Zr2SiGe (space group P21/m), (010) surface, 3.9 Å film; LDA (remark: doubtful: it includes the strain energy of another functional's geometry); specific surface energy 2.10 J/m²